Calculated properties

Compound, Symmetry, System, Method, Bulk modulus [GPa]
TaSi3C4, Amm2, -, GGA-PBEsol, 208
SnKP, P6_3mc, -, PET-MAD-S 1.6 (machine-learned potential), 31
InSbO4, Cmmm, -, GGA-PBEsol, 175
GaBa4, I4/m, -, PET-OMAD-S (machine-learned potential), 11
Cu2PtFe, I-4m2, -, GGA-PBEsol, 199
GaMg5Mn2, Pbam, -, GGA-PBEsol, 50
W2Ru5Co, Amm2, -, r²SCAN, 327
CdSiO3, R-3, on the lattice of ZnSiO3, PET-OMat-S (machine-learned potential), 305
TiZrCa2O6, P4/mmm, -, rigid-ion Morse (force field), 181
LiMg3Ba4, P4/mmm, -, PET-OMAD-S (machine-learned potential), 14
Cr5MgS8, F-43m, -, MACE-MPA-0 (machine-learned potential), 78
HfSc2Ba3O9, P-3m1, -, SevenNet-0 (machine-learned potential), 122
LiNaGe2Cl6, R3, -, r²SCAN, 9
SnInSb, I4mm, -, r²SCAN, 28
SnCsSb, P6_3mc, -, optPBE-vdW, 20
Ba3Mg2Cu2Bi4, P-3m1, -, vdW-DF3-opt2, 39
Cu7Ir, P-6m2, -, SevenNet-0 (machine-learned potential), 126
PdRuSc2, Fm-3m, -, r²SCAN, 140
L10 RhV, -, -, PET-OMat-S (machine-learned potential), 212
VHfCr2N4, R3m, -, SevenNet-l3i5 (machine-learned potential), 313
WNb2Ge2, P4/mbm, -, GGA-PBEsol, 210
SnCuAg2, P4/mmm, -, GGA-PBEsol, 109
Co3IrZr2, R-3m, -, PET-OMat-S (machine-learned potential), 180
Sr4Sb2O, I4mm, -, r²SCAN, 42